Simulation summary

With DFT-LDA, we obtain for neutral V$_{Ti}$ in hexagonal Al3 Co2 Ti3 [P-62m, no. 189] (24 atoms per supercell) a density of electronic states g(E) within roughly 0.4 eV on either side of the Fermi level of 0.733 states/eV per atom.

With r2SCAN meta-GGA, we obtain for the (11-20) surface of ZnAlAsS [R3m] (9.8 Å film) a valence band maximum below the vacuum level of 5.81 eV.

Calculations on rhombohedral Co2 La1 Ru1 (11-20) [R3m, no. 160] (8.3-Å-thick slab) with DFT (PBEsol) yield a specific surface energy of 1.87 J/m².

Calculations on Mn$_{Mg}$ (site 1 of 2) in monoclinic Mg3 Sc4 Se8 [C2/m, no. 12] (1 in every 6 substituted) with PBEsol+DMFT yield a long-time d-shell moment in the paramagnet (maximum over sites) of 4.368 Bohr magnetons and a max. d-shell μ$_{inst}$ of 4.422 Bohr magnetons.

Calculations on neutral V$_{Rh}$ (site 1 of 3) in tetragonal Ge3 Hf1 La2 Rh4 [P-4m2, no. 115] (30 atoms per supercell) with r2SCAN meta-GGA yield an average outward breathing displacement of the defect's nearest neighbours of -0.093 Å and a maximum atomic displacement in the host lattice of 0.119 Å.

Calculations on neutral F$_{i}$ in orthorhombic ordered Cd$_{0.5}$Zn$_{0.5}$O [Cmmm, no. 65] (32 atoms per supercell) with HSE06 hybrid DFT yield a calculated largest spacing between adjacent energy levels near the Fermi level of 1.756 eV and a calculated energy gap between occupied and unoccupied states of 0.000 eV.

With DFT (PBEsol), we obtain for tetragonal Mn1 Ta2 (0 0 1) [I4/mmm, no. 139] (14.5-Å-thick slab) a density of electronic states g(E) within roughly 0.2 eV on either side of the Fermi level of 0.830 states/eV per atom.

With PET-OMAD-S (machine-learned potential), we obtain for P substituting for S in V2CS [R-3m] (1 in 7) a substitution energy of 0.66 eV.

With r2SCAN+rVV10, we obtain for trigonal Cl6 In1 Mg1 V1 (11-20) [P312, no. 149] (12.6-Å-thick slab) a CBM depth below vacuum of 5.89 eV.

Calculations on tetragonal Pt1 Rh4 [I4/m, no. 87] with DFT (PBEsol) yield a B$_{0}$ of 295 GPa.

Calculations on tetragonal Hf1 N4 Ti4 [I4/m, no. 87] with DFT (PBEsol) yield a calculated E$_{g}$ of 0.00 eV.

With DFT (PBEsol), we obtain for Rb$_{Ba}$ in orthorhombic BaSnO$_{3}$ (barium stannate) [Imma, no. 74] (1 in every 6 substituted) a cell parameter a of 5.834 Å, a lattice constant b of 8.253 Å, a cell length c of 5.834 Å, a mean distance between the dopant and its 12 nearest neighbours of 2.980 Å and a relative change in mean atomic volume of 0.247 %.

Calculations on Sn6Te7S2 [P1] with r2SCAN+rVV10 yield an E$_{form}$ of -0.27 eV per atom.

Calculations on neutral V$_{K}$ in monoclinic Br6 K2 Ru1 [C2/m, no. 12] (36-atom host supercell, chemical potentials taken from the elemental phases) with r2SCAN+rVV10 (remark: doubtful: it includes the strain energy of another functional's geometry) yield a formation energy of 4.53 eV.

Calculations on neutral Ti$_{Al}$ (next to 8 Al, 1 Ti and 3 W) in monoclinic Al6 Ti1 W1 [C2/m, no. 12] (24 atoms per supercell) with r2SCAN meta-GGA yield a density of electronic states g(E) within roughly 0.4 eV on either side of the Fermi level of 0.385 states/eV per atom.

Calculations on a two-dimensional structure of monoclinic ordered Hf$_{0.5}$Zr$_{0.5}$Se$_{0.5}$Te$_{1.5}$ [Cm, no. 8] (2 monolayers) with DFT-LDA (remark: doubtful) yield a WF of 5.10 eV.